YCoC (P42/mmc), O substituting for C, 1 in 8 / HSEsol / electronic density of states near the Fermi level (within about 0.4 eV): 0.188 states/eV per atom / spin polarisation near the Fermi level: -1.14 % / largest on-site spin moment: 1.883 μB
hexagonal SnAuU (11-20) surface (P63/mmc), 7.5 Å slab / LDA / electronic density of states near the Fermi level (within about 0.2 eV): 1.733 states/eV per atom / spin polarisation near the Fermi level: 61.93 % / largest on-site spin moment: 2.364 μB
monoclinic BiYK2S4 (P2/m), Y_{Bi}^0, 32-atom cell, chemical potentials of the pure elements / LDA (remark: doubtful: it includes the strain energy of another functional's geometry) / defect formation energy: -4.7 eV
monoclinic In2Au5 (110) surface (C2/c), 9.6 Å slab / mBEEF (remark: doubtful: it includes the strain energy of another functional's geometry) / surface energy γ: 0.4 J m⁻²
cubic AlAg2Y (Fm-3m) / HSE06 (remark: doubtful: the k-mesh, or the interpolation on it, may be too coarse) / electronic density of states near the Fermi level (within about 0.4 eV): 0.404 states/eV per atom
ringwoodite (dimagnesium silicate), Bi_{Mg}, doped with 6.25% bismuth / PBEsol / net spin magnetic moment per cell: 1 μB / largest on-site spin moment: 0.157 μB
TaPd2 (Immm), (100) surface, 5.7 Å film / rev-vdW-DF2 / electronic density of states near the Fermi level (within about 0.2 eV): 1.163 states/eV per atom
monoclinic Ti8C2N3 (C2/m) / PBEsol (remark: without LO-TO splitting) / highest optical phonon frequency at Γ: 692 cm^-1
trigonal CuPt2 (P3m1), Pt_{Cu}^0 (next to 3 Cu and 9 Pt), 36-site supercell, μ_Pt at the Pt-rich limit / HSE06 (remark: doubtful: it includes the strain energy of another functional's geometry) / defect formation energy: -0.2 eV
MnNi6Sb (P-6m2), Pt substituting for Ni (site 2 of 2), 1 in 18 / HSE06 (remark: not the ground state; doubtful: it includes the strain energy of another functional's geometry) / energy of substitution: -0.6 eV
cubic Laves phase Cr2Zr, V_{Cr}^0, cell size N_atoms = 24 / PBEsol / electronic density of states near the Fermi level (within about 0.4 eV): 1.116 states/eV per atom
rhombohedral Sn6CuCo (R-3) / PBEsol / calculated E_g: 0.0 eV